Relaxed structures from a DFT study of CH3CCH adsorbed on Al/Cu-terminated η2-CuAl(001) (axes b < c < a)

They can include metastable forms and reference structures, such as a clean host or a free molecule. Learned potentials proposed many of the starting structures, and made any amorphous part.

A slab (Al60C3Cu55H4), relaxed in rev-vdW-DF2 with the first 80 atoms held:
122
Lattice="11.861 0 0 -5.7262 10.3872 0 0 0 27.5" pbc="T T F"
Al 3.222 1.439 6
Cu 5.719 1.651 6.026
Al -0.295 3.516 6
Cu 2.202 3.728 6.026
Al 8.048 5.594 6
Cu -1.315 5.806 6.026
Al 4.531 7.671 6
Cu 7.028 7.883 6.026
Al 1.013 9.749 6
Cu 3.511 9.961 6.026
Al 8.217 1.863 6.053
Al 4.699 3.94 6.053
Al 1.182 6.018 6.053
Al -2.335 8.095 6.053
Al 6.008 10.173 6.053
Cu 1.074 1.818 7.314
Cu 9.417 3.895 7.314
Cu 5.9 5.973 7.314
Cu 2.382 8.05 7.314
Cu -1.135 10.128 7.314
Cu 10.333 1.429 7.399
Cu 6.815 3.507 7.399
Cu 3.298 5.584 7.399
Cu -0.219 7.662 7.399
Cu -3.737 9.739 7.399
Al 5.745 1.694 8.638
Al 2.228 3.772 8.638
Al -1.29 5.849 8.638
Al 7.054 7.926 8.638
Al 3.536 10.004 8.638
Al 2.954 0.985 8.86
Al -0.563 3.063 8.86
Al 7.78 5.14 8.86
Al 4.263 7.217 8.86
Al 0.745 9.295 8.86
Al 0.163 0.276 9.083
Al 8.507 2.353 9.083
Al 4.989 4.431 9.083
Al 1.472 6.508 9.083
Al -2.046 8.586 9.083
Cu 7.436 0.541 10.321
Cu 3.919 2.618 10.321
Cu 0.401 4.696 10.321
Cu -3.116 6.773 10.321
Cu 5.227 8.851 10.321
Cu 4.834 0.152 10.406
Cu 1.317 2.229 10.406
Cu -2.201 4.307 10.406
Cu 6.143 6.384 10.406
Cu 2.625 8.462 10.406
Al 9.552 0.107 11.668
Cu 0.189 0.319 11.694
Al 2.686 0.531 11.72
Al 6.035 2.185 11.668
Cu 8.532 2.397 11.694
Al -0.832 2.608 11.72
Al 2.517 4.262 11.668
Cu 5.015 4.474 11.694
Al 7.512 4.686 11.72
Al -1 6.34 11.668
Cu 1.497 6.551 11.694
Al 3.995 6.763 11.72
Al -4.518 8.417 11.668
Cu -2.02 8.629 11.694
Al 0.477 8.841 11.72
Cu 7.404 0.486 12.982
Cu 3.886 2.564 12.982
Cu 0.369 4.641 12.982
Cu -3.148 6.718 12.982
Cu 5.195 8.796 12.982
Cu 4.802 0.097 13.067
Cu 1.284 2.175 13.067
Cu -2.233 4.252 13.067
Cu 6.111 6.33 13.067
Cu 2.593 8.407 13.067
Al 0.214 0.362 14.305
Al 8.557 2.44 14.305
Al 5.04 4.517 14.305
Al 1.523 6.595 14.305
Al -1.995 8.672 14.305
Al 5.806 1.767 14.515
Al -1.246 5.916 14.526
Al 7.094 7.99 14.529
Al 3.582 10.068 14.533
Al 2.216 3.803 14.594
Al 2.997 0.995 14.719
Al -0.576 3.126 14.746
Al 4.298 7.266 14.732
Al 7.801 5.181 14.755
Al 0.774 9.343 14.755
Cu 4.138 3.024 16.037
Cu 3.256 5.444 15.991
Cu 10.26 1.292 16.073
Cu 6.684 3.391 16.1
Cu -0.305 7.522 16.065
Cu -3.829 9.594 16.069
Cu 7.691 0.976 16.166
Cu 0.685 5.124 16.193
Cu -2.876 7.194 16.17
Cu 5.499 9.296 16.188
Al 0.632 1.06 17.118
Al 8.918 3.062 17.11
Al 1.894 7.183 17.116
Al -1.632 9.302 17.113
Cu 3.056 1.144 17.197
Cu -0.441 3.233 17.247
Cu 4.335 7.355 17.212
Al 6.755 7.427 17.25
Al 5.509 1.35 17.291
Cu 7.83 5.262 17.261
Al -1.522 5.456 17.298
Cu 0.832 9.449 17.254
Al 3.307 9.605 17.294
Al 2.144 3.544 17.614
Al 5.235 4.938 17.591
C 3.056 4.013 19.348
C 4.322 4.489 19.299
H 4.83 4.69 20.262
C 2.329 3.741 20.64
H 2.019 2.683 20.706
H 1.398 4.332 20.703
H 2.949 3.976 21.521

A slab (Al60C3Cu55H4), relaxed in rev-vdW-DF2 with the first 80 atoms held:
122
Lattice="11.861 0 0 -5.7262 10.3872 0 0 0 27.5" pbc="T T F"
Al 3.222 1.439 6
Cu 5.719 1.651 6.026
Al -0.295 3.516 6
Cu 2.202 3.728 6.026
Al 8.048 5.594 6
Cu -1.315 5.806 6.026
Al 4.531 7.671 6
Cu 7.028 7.883 6.026
Al 1.013 9.749 6
Cu 3.511 9.961 6.026
Al 8.217 1.863 6.053
Al 4.699 3.94 6.053
Al 1.182 6.018 6.053
Al -2.335 8.095 6.053
Al 6.008 10.173 6.053
Cu 1.074 1.818 7.314
Cu 9.417 3.895 7.314
Cu 5.9 5.973 7.314
Cu 2.382 8.05 7.314
Cu -1.135 10.128 7.314
Cu 10.333 1.429 7.399
Cu 6.815 3.507 7.399
Cu 3.298 5.584 7.399
Cu -0.219 7.662 7.399
Cu -3.737 9.739 7.399
Al 5.745 1.694 8.638
Al 2.228 3.772 8.638
Al -1.29 5.849 8.638
Al 7.054 7.926 8.638
Al 3.536 10.004 8.638
Al 2.954 0.985 8.86
Al -0.563 3.063 8.86
Al 7.78 5.14 8.86
Al 4.263 7.217 8.86
Al 0.745 9.295 8.86
Al 0.163 0.276 9.083
Al 8.507 2.353 9.083
Al 4.989 4.431 9.083
Al 1.472 6.508 9.083
Al -2.046 8.586 9.083
Cu 7.436 0.541 10.321
Cu 3.919 2.618 10.321
Cu 0.401 4.696 10.321
Cu -3.116 6.773 10.321
Cu 5.227 8.851 10.321
Cu 4.834 0.152 10.406
Cu 1.317 2.229 10.406
Cu -2.201 4.307 10.406
Cu 6.143 6.384 10.406
Cu 2.625 8.462 10.406
Al 9.552 0.107 11.668
Cu 0.189 0.319 11.694
Al 2.686 0.531 11.72
Al 6.035 2.185 11.668
Cu 8.532 2.397 11.694
Al -0.832 2.608 11.72
Al 2.517 4.262 11.668
Cu 5.015 4.474 11.694
Al 7.512 4.686 11.72
Al -1 6.34 11.668
Cu 1.497 6.551 11.694
Al 3.995 6.763 11.72
Al -4.518 8.417 11.668
Cu -2.02 8.629 11.694
Al 0.477 8.841 11.72
Cu 7.404 0.486 12.982
Cu 3.886 2.564 12.982
Cu 0.369 4.641 12.982
Cu -3.148 6.718 12.982
Cu 5.195 8.796 12.982
Cu 4.802 0.097 13.067
Cu 1.284 2.175 13.067
Cu -2.233 4.252 13.067
Cu 6.111 6.33 13.067
Cu 2.593 8.407 13.067
Al 0.214 0.362 14.305
Al 8.557 2.44 14.305
Al 5.04 4.517 14.305
Al 1.523 6.595 14.305
Al -1.995 8.672 14.305
Al -1.239 5.914 14.529
Al 7.093 7.993 14.532
Al 3.568 10.08 14.528
Al 5.806 1.71 14.561
Al 2.213 3.829 14.564
Al -0.573 3.127 14.746
Al 0.808 9.319 14.748
Al 2.975 1.025 14.799
Al 7.804 5.194 14.754
Al 4.299 7.265 14.753
Cu 4.141 2.991 15.92
Cu 10.244 1.295 16.061
Cu 6.724 3.375 16.068
Cu 3.227 5.441 16.067
Cu -0.293 7.519 16.062
Cu -3.827 9.589 16.087
Cu -2.852 7.201 16.167
Cu 5.473 9.288 16.166
Cu 7.685 1.024 16.25
Cu 0.705 5.147 16.252
Al 0.573 1.012 17.114
Al 8.961 3.092 17.114
Al 5.393 5.114 17.136
Al 1.9 7.263 17.115
Al -1.596 9.31 17.1
Cu -0.412 3.224 17.242
Cu 0.817 9.505 17.243
Cu 3.01 1.083 17.349
Cu 7.87 5.296 17.262
Al -1.501 5.461 17.31
Cu 4.356 7.371 17.262
Al 6.823 7.536 17.297
Al 3.3 9.632 17.31
Al 5.526 1.485 17.474
Al 2.143 3.478 17.474
C 4.279 1.826 19.035
C 3.076 2.527 18.971
H 2.426 2.401 19.861
H 5.176 0.135 20.093
C 4.619 1.063 20.3
H 3.725 0.813 20.896
H 5.278 1.689 20.927

A slab (Al60C3Cu55H4), relaxed in rev-vdW-DF2 with the first 80 atoms held:
122
Lattice="11.861 0 0 -5.7262 10.3872 0 0 0 27.5" pbc="T T F"
Al 3.222 1.439 6
Cu 5.719 1.651 6.026
Al -0.295 3.516 6
Cu 2.202 3.728 6.026
Al 8.048 5.594 6
Cu -1.315 5.806 6.026
Al 4.531 7.671 6
Cu 7.028 7.883 6.026
Al 1.013 9.749 6
Cu 3.511 9.961 6.026
Al 8.217 1.863 6.053
Al 4.699 3.94 6.053
Al 1.182 6.018 6.053
Al -2.335 8.095 6.053
Al 6.008 10.173 6.053
Cu 1.074 1.818 7.314
Cu 9.417 3.895 7.314
Cu 5.9 5.973 7.314
Cu 2.382 8.05 7.314
Cu -1.135 10.128 7.314
Cu 10.333 1.429 7.399
Cu 6.815 3.507 7.399
Cu 3.298 5.584 7.399
Cu -0.219 7.662 7.399
Cu -3.737 9.739 7.399
Al 5.745 1.694 8.638
Al 2.228 3.772 8.638
Al -1.29 5.849 8.638
Al 7.054 7.926 8.638
Al 3.536 10.004 8.638
Al 2.954 0.985 8.86
Al -0.563 3.063 8.86
Al 7.78 5.14 8.86
Al 4.263 7.217 8.86
Al 0.745 9.295 8.86
Al 0.163 0.276 9.083
Al 8.507 2.353 9.083
Al 4.989 4.431 9.083
Al 1.472 6.508 9.083
Al -2.046 8.586 9.083
Cu 7.436 0.541 10.321
Cu 3.919 2.618 10.321
Cu 0.401 4.696 10.321
Cu -3.116 6.773 10.321
Cu 5.227 8.851 10.321
Cu 4.834 0.152 10.406
Cu 1.317 2.229 10.406
Cu -2.201 4.307 10.406
Cu 6.143 6.384 10.406
Cu 2.625 8.462 10.406
Al 9.552 0.107 11.668
Cu 0.189 0.319 11.694
Al 2.686 0.531 11.72
Al 6.035 2.185 11.668
Cu 8.532 2.397 11.694
Al -0.832 2.608 11.72
Al 2.517 4.262 11.668
Cu 5.015 4.474 11.694
Al 7.512 4.686 11.72
Al -1 6.34 11.668
Cu 1.497 6.551 11.694
Al 3.995 6.763 11.72
Al -4.518 8.417 11.668
Cu -2.02 8.629 11.694
Al 0.477 8.841 11.72
Cu 7.404 0.486 12.982
Cu 3.886 2.564 12.982
Cu 0.369 4.641 12.982
Cu -3.148 6.718 12.982
Cu 5.195 8.796 12.982
Cu 4.802 0.097 13.067
Cu 1.284 2.175 13.067
Cu -2.233 4.252 13.067
Cu 6.111 6.33 13.067
Cu 2.593 8.407 13.067
Al 0.214 0.362 14.305
Al 8.557 2.44 14.305
Al 5.04 4.517 14.305
Al 1.523 6.595 14.305
Al -1.995 8.672 14.305
Al 5.804 1.769 14.536
Al 2.263 3.829 14.527
Al -1.253 5.936 14.537
Al 4.249 7.191 14.634
Al 7.132 7.907 14.58
Al 3.479 10.053 14.589
Al 2.991 1.039 14.742
Al -0.53 3.129 14.739
Al 7.851 5.164 14.773
Al 0.736 9.373 14.782
Cu 5.425 9.177 15.817
Cu 10.276 1.305 15.977
Cu 3.2 5.419 16.049
Cu -3.838 9.627 16.01
Cu 6.725 3.386 16.094
Cu -0.277 7.525 16.095
Cu 4.163 3.037 16.185
Cu 0.65 5.113 16.185
Cu 7.778 0.989 16.314
Cu -2.88 7.279 16.293
Al 8.925 3.095 17.123
Al 5.412 5.206 17.12
Al 1.942 7.246 17.128
Cu 4.341 7.368 17.071
Al -1.598 9.312 17.115
Cu 2.993 1.099 17.259
Al 5.52 1.294 17.302
Cu -0.487 3.159 17.259
Al 1.94 3.286 17.268
Cu 7.827 5.396 17.287
Al -1.531 5.46 17.306
Cu 0.958 9.46 17.298
Al 0.396 0.715 17.391
Al 6.761 7.866 17.569
Al 3.687 9.751 17.594
C 6.369 9.291 19.031
C 5.214 10.068 18.959
H 10.793 0.399 19.791
H -3.493 9.39 19.884
C -4.549 9.419 20.2
H -4.716 10.333 20.795
H -4.698 8.549 20.864

A slab (Al60C3Cu55H4), relaxed in rev-vdW-DF2 with the first 80 atoms held:
122
Lattice="11.861 0 0 -5.7262 10.3872 0 0 0 27.5" pbc="T T F"
Al 3.222 1.439 6
Cu 5.719 1.651 6.026
Al -0.295 3.516 6
Cu 2.202 3.728 6.026
Al 8.048 5.594 6
Cu -1.315 5.806 6.026
Al 4.531 7.671 6
Cu 7.028 7.883 6.026
Al 1.013 9.749 6
Cu 3.511 9.961 6.026
Al 8.217 1.863 6.053
Al 4.699 3.94 6.053
Al 1.182 6.018 6.053
Al -2.335 8.095 6.053
Al 6.008 10.173 6.053
Cu 1.074 1.818 7.314
Cu 9.417 3.895 7.314
Cu 5.9 5.973 7.314
Cu 2.382 8.05 7.314
Cu -1.135 10.128 7.314
Cu 10.333 1.429 7.399
Cu 6.815 3.507 7.399
Cu 3.298 5.584 7.399
Cu -0.219 7.662 7.399
Cu -3.737 9.739 7.399
Al 5.745 1.694 8.638
Al 2.228 3.772 8.638
Al -1.29 5.849 8.638
Al 7.054 7.926 8.638
Al 3.536 10.004 8.638
Al 2.954 0.985 8.86
Al -0.563 3.063 8.86
Al 7.78 5.14 8.86
Al 4.263 7.217 8.86
Al 0.745 9.295 8.86
Al 0.163 0.276 9.083
Al 8.507 2.353 9.083
Al 4.989 4.431 9.083
Al 1.472 6.508 9.083
Al -2.046 8.586 9.083
Cu 7.436 0.541 10.321
Cu 3.919 2.618 10.321
Cu 0.401 4.696 10.321
Cu -3.116 6.773 10.321
Cu 5.227 8.851 10.321
Cu 4.834 0.152 10.406
Cu 1.317 2.229 10.406
Cu -2.201 4.307 10.406
Cu 6.143 6.384 10.406
Cu 2.625 8.462 10.406
Al 9.552 0.107 11.668
Cu 0.189 0.319 11.694
Al 2.686 0.531 11.72
Al 6.035 2.185 11.668
Cu 8.532 2.397 11.694
Al -0.832 2.608 11.72
Al 2.517 4.262 11.668
Cu 5.015 4.474 11.694
Al 7.512 4.686 11.72
Al -1 6.34 11.668
Cu 1.497 6.551 11.694
Al 3.995 6.763 11.72
Al -4.518 8.417 11.668
Cu -2.02 8.629 11.694
Al 0.477 8.841 11.72
Cu 7.404 0.486 12.982
Cu 3.886 2.564 12.982
Cu 0.369 4.641 12.982
Cu -3.148 6.718 12.982
Cu 5.195 8.796 12.982
Cu 4.802 0.097 13.067
Cu 1.284 2.175 13.067
Cu -2.233 4.252 13.067
Cu 6.111 6.33 13.067
Cu 2.593 8.407 13.067
Al 0.214 0.362 14.305
Al 8.557 2.44 14.305
Al 5.04 4.517 14.305
Al 1.523 6.595 14.305
Al -1.995 8.672 14.305
Al 5.788 1.766 14.523
Al 2.274 3.831 14.535
Al -1.228 5.917 14.504
Al 3.58 10.059 14.535
Al 7.067 7.969 14.572
Al 4.252 7.246 14.687
Al 2.993 1.035 14.777
Al -0.539 3.122 14.755
Al 7.807 5.204 14.813
Al 0.773 9.346 14.752
Cu 6.722 3.383 16.048
Cu 10.255 1.299 16.056
Cu 3.231 5.425 16.081
Cu -2.87 7.19 16.105
Cu -0.298 7.522 16.066
Cu -3.816 9.587 16.099
Cu 7.694 0.969 16.159
Cu 4.188 3.057 16.199
Cu 0.667 5.128 16.166
Cu 5.498 9.315 16.191
Al 0.586 0.999 17.131
Al 8.917 3.049 17.114
Al 1.913 7.229 17.09
Cu 4.372 7.367 17.124
Al -1.626 9.283 17.137
Cu 3.05 1.138 17.279
Al 5.53 1.317 17.305
Cu -0.476 3.227 17.261
Al 2.006 3.394 17.319
Cu 7.909 5.268 17.34
Al -1.494 5.495 17.304
Cu 0.837 9.45 17.264
Al 3.317 9.61 17.305
Al 5.311 5.043 17.404
Al 6.841 7.654 17.438
C 6.467 5.263 19.037
C 7.19 6.453 18.995
H 6.542 3.229 19.807
H 7.94 6.646 19.784
C 6.628 4.27 20.159
H 7.591 4.386 20.687
H 5.818 4.419 20.893

A slab (Al60C3Cu55H4), relaxed in rev-vdW-DF2 with the first 80 atoms held:
122
Lattice="11.861 0 0 -5.7262 10.3872 0 0 0 27.5" pbc="T T F"
Al 3.222 1.439 6
Cu 5.719 1.651 6.026
Al -0.295 3.516 6
Cu 2.202 3.728 6.026
Al 8.048 5.594 6
Cu -1.315 5.806 6.026
Al 4.531 7.671 6
Cu 7.028 7.883 6.026
Al 1.013 9.749 6
Cu 3.511 9.961 6.026
Al 8.217 1.863 6.053
Al 4.699 3.94 6.053
Al 1.182 6.018 6.053
Al -2.335 8.095 6.053
Al 6.008 10.173 6.053
Cu 1.074 1.818 7.314
Cu 9.417 3.895 7.314
Cu 5.9 5.973 7.314
Cu 2.382 8.05 7.314
Cu -1.135 10.128 7.314
Cu 10.333 1.429 7.399
Cu 6.815 3.507 7.399
Cu 3.298 5.584 7.399
Cu -0.219 7.662 7.399
Cu -3.737 9.739 7.399
Al 5.745 1.694 8.638
Al 2.228 3.772 8.638
Al -1.29 5.849 8.638
Al 7.054 7.926 8.638
Al 3.536 10.004 8.638
Al 2.954 0.985 8.86
Al -0.563 3.063 8.86
Al 7.78 5.14 8.86
Al 4.263 7.217 8.86
Al 0.745 9.295 8.86
Al 0.163 0.276 9.083
Al 8.507 2.353 9.083
Al 4.989 4.431 9.083
Al 1.472 6.508 9.083
Al -2.046 8.586 9.083
Cu 7.436 0.541 10.321
Cu 3.919 2.618 10.321
Cu 0.401 4.696 10.321
Cu -3.116 6.773 10.321
Cu 5.227 8.851 10.321
Cu 4.834 0.152 10.406
Cu 1.317 2.229 10.406
Cu -2.201 4.307 10.406
Cu 6.143 6.384 10.406
Cu 2.625 8.462 10.406
Al 9.552 0.107 11.668
Cu 0.189 0.319 11.694
Al 2.686 0.531 11.72
Al 6.035 2.185 11.668
Cu 8.532 2.397 11.694
Al -0.832 2.608 11.72
Al 2.517 4.262 11.668
Cu 5.015 4.474 11.694
Al 7.512 4.686 11.72
Al -1 6.34 11.668
Cu 1.497 6.551 11.694
Al 3.995 6.763 11.72
Al -4.518 8.417 11.668
Cu -2.02 8.629 11.694
Al 0.477 8.841 11.72
Cu 7.404 0.486 12.982
Cu 3.886 2.564 12.982
Cu 0.369 4.641 12.982
Cu -3.148 6.718 12.982
Cu 5.195 8.796 12.982
Cu 4.802 0.097 13.067
Cu 1.284 2.175 13.067
Cu -2.233 4.252 13.067
Cu 6.111 6.33 13.067
Cu 2.593 8.407 13.067
Al 0.214 0.362 14.305
Al 8.557 2.44 14.305
Al 5.04 4.517 14.305
Al 1.523 6.595 14.305
Al -1.995 8.672 14.305
Al -1.245 5.92 14.526
Al 7.093 7.988 14.533
Al 3.585 10.087 14.53
Al 5.824 1.687 14.561
Al 2.181 3.826 14.561
Al 2.959 0.977 14.725
Al 4.303 7.287 14.733
Al -0.571 3.137 14.776
Al 7.8 5.182 14.764
Al 0.814 9.306 14.756
Cu 4.114 2.939 15.793
Cu 3.225 5.472 15.932
Cu 10.278 1.287 16.099
Cu 6.664 3.376 16.076
Cu -0.313 7.513 16.073
Cu -3.83 9.584 16.08
Cu 7.699 0.995 16.232
Cu -2.891 7.184 16.191
Cu 5.483 9.267 16.187
Cu 0.695 5.137 16.252
Al 0.651 1.037 17.139
Al 8.925 3.065 17.115
Al 1.891 7.209 17.121
Al -1.615 9.326 17.105
Cu 4.34 7.29 17.241
Cu 3.069 1.166 17.256
Cu -0.392 3.228 17.291
Cu 7.775 5.238 17.281
Al -1.546 5.441 17.29
Al 6.756 7.44 17.279
Cu 0.809 9.478 17.257
Al 3.3 9.582 17.297
Al 5.537 1.426 17.478
Al 2.266 3.553 17.506
Al 5.076 4.803 17.524
C 3.946 3.637 18.805
C 4.292 2.225 18.866
H 3.687 4.079 19.788
H 4.367 0.457 20.156
C 4.121 1.529 20.196
H 3.087 1.628 20.572
H 4.78 2.001 20.949
